[r²SCAN+rVV10] uncovered (110) face of tungsten, surface W atom (bonded to 10 W, and to C and Ru of the adsorbate; 0.1 Å above the adsorbate-free surface's top heavy atom) beside reacted tricarbonyl(1,3-cyclohexadiene)ruthenium (split into C8H8O2Ru (on W) and CO (on W)), θ = 0.88 nm⁻² (remark: other products may be lower): d_min(W–W) = 2.74 Å, longest W–W bond length = 3.25 Å, W–C bond length to the adsorbate = 1.98 Å, W–Ru bond length to the adsorbate = 2.81 Å